Computed values

r2SCAN meta-GGA predicts that tetragonal Cr$_{2}$B(111) surface (spin polarization neglected) has a surface energy of 3.9 J/m².